- chlorine-decorated oxygen vacancy close to the a-Al2O3/bixbyite-In2O3(001) interface, 1.2 Å into the amorphous Al2O3 from interface 1: DFT (r2SCAN) (remark: one site in one model; a lower structure may be missing; not checked against measurements) ΔEr (exothermic if negative) for passivation with Cl2 molecules as the atom source or sink, at εF = midgap of In2O3 (bixbyite) -1.23 eV, passivation reaction energy (negative if exothermic) from HCl, releasing 1/2 H2 (Fermi level at mid-gap of bixbyite In2O3) -0.26 eV
- an O vacancy with added Cl near the interface of amorphous HfO2 on amorphous InGa3Zn2O8, 0.7 Å into the amorphous InGa3Zn2O8 from interface 1: hybrid DFT (HSE06) (remark: one site in one model; a nearby site is lower; a lower state of another sort isn't counted; a lower structure may be missing; not checked against measurements) passivation reaction energy referenced to Cl2 molecules, with the Fermi level at mid-gap of amorphous InGa3Zn2O8 (negative = exothermic) 0.13 eV, reaction energy of passivation by HCl with release of 1/2 H2, Fermi level at midgap of amorphous InGa3Zn2O8 (negative = exothermic) 1.11 eV
- an O vacancy with added Cl near the interface of orthorhombic Hf0.5Zr0.5O2(100) on amorphous SiO2, 0.7 Å into the orthorhombic Hf0.5Zr0.5O2 from interface 1: DFT (r2SCAN) (remark: one site in one model; not checked against measurements) passivation reaction energy (negative if exothermic) exchanging atoms with Cl2 molecules (Fermi level at mid-gap of orthorhombic Hf0.5Zr0.5O2) -0.71 eV, passivation reaction energy (negative if exothermic) from HCl, releasing 1/2 H2 (Fermi level at mid-gap of orthorhombic Hf0.5Zr0.5O2) 0.26 eV
- an O vacancy with added Cl near the interface of amorphous Al2O3 on amorphous InGa3Zn2O8, 0.7 Å into the amorphous Al2O3 from interface 1: hybrid DFT (HSE06) (remark: one site in one model; a lower structure may be missing; not checked against measurements) passivation reaction energy referenced to Cl2 molecules, with the Fermi level at mid-gap of amorphous InGa3Zn2O8 (negative = exothermic) 0.26 eV, reaction energy of passivation by HCl with release of 1/2 H2, Fermi level at midgap of amorphous InGa3Zn2O8 (negative = exothermic) 1.24 eV
- Si dangling bond (backed by two Ge and one Si) with added Cl near the interface of HfO2/SiO2 on Si0.75Ge0.25(001) strained to Si, 0.6 Å into the Si0.75Ge0.25 from interface 4, the lower (001) face of Si0.75Ge0.25 against SiO2: HISS (remark: one site in one model; the site was built around H, so may be tight; a lower structure may be missing; not checked against measurements) passivation energy referenced to molecular Cl2 (negative = exothermic, EF at mid-gap of Si0.75Ge0.25) -1.88 eV, passivation reaction energy (negative if exothermic) from HCl, releasing 1/2 H2 (Fermi level at mid-gap of Si0.75Ge0.25) -0.86 eV
- a Si dangling bond (backed by three Si) with added Cl near the interface of HfO2 on Si(001), 0.6 Å into the Si from interface 1, the upper (001) face of Si against HfO2: HISS (remark: one site in one model; the site was built around H, so may be tight; a lower structure may be missing; not checked against measurements) energy of passivation with Cl2 molecules as the source or sink of atoms (EF midway between the Si VBM and CBM, negative if exothermic) -1.87 eV, energy of the passivation reaction consuming HCl and liberating 1/2 H2, for a Fermi level in the middle of the Si gap (negative values exothermic) -0.85 eV
- a C dangling bond (backed by three Si) with added Cl near the interface of SiO2 on the polar faces of 4H-SiC, 0.9 Å into the 4H-SiC from interface 2, the C face, (000-1), of 4H-SiC against SiO2: DFT (r2SCAN) (remark: one site in one model; the site was built around H, so may be tight; a lower structure may be missing; not checked against measurements) passivation reaction energy referenced to Cl2 molecules, with the Fermi level at midgap of 4H-SiC (negative = exothermic) -1.04 eV, passivation reaction energy (negative if exothermic) from HCl, releasing 1/2 H2 (Fermi level at mid-gap of 4H-SiC) -0.08 eV
- Cl-decorated O vacancy near the interface of amorphous SiO2 on amorphous InGaZnO4 (interface model 2), 0.4 Å into the amorphous SiO2 from interface 1: hybrid DFT (HSE06) (remark: one site in one model; includes a wider rearrangement of the stack; not checked against measurements) passivation reaction energy referenced to Cl2 molecules, with the Fermi level at mid-gap of amorphous InGaZnO4 (negative = exothermic) -2.69 eV, reaction energy of passivation by HCl with release of 1/2 H2, Fermi level at midgap of amorphous InGaZnO4 (negative = exothermic) -1.71 eV
- an O vacancy with added Cl near the interface of amorphous HfO2 on amorphous In3GaZn2O8, 0.1 Å into the amorphous HfO2 from interface 1: DFT (r2SCAN) (remark: one site in one model; a lower structure may be missing; not checked against measurements) passivation reaction energy referenced to Cl2 molecules, with the Fermi level at mid-gap of amorphous In3GaZn2O8 (negative = exothermic) -0.19 eV, reaction energy of passivation by HCl with release of 1/2 H2, Fermi level at midgap of amorphous In3GaZn2O8 (negative = exothermic) 0.78 eV